## ordered WSe₀.₅Te₁.₅ (Pm), ultrathin sheet, 2-layer slab
vdW-DF-cx results
remark: doubtful
electron work function: 4.8 eV

## Mo3 Se1 Te7 W1 (P3m1), neutral W_Te (site 5 of 7), 36-site supercell, all Δμ = 0 relative to the elemental phases
PBEsol results
remark: doubtful: it includes the strain energy of another functional's geometry
formation energy: 4.7 eV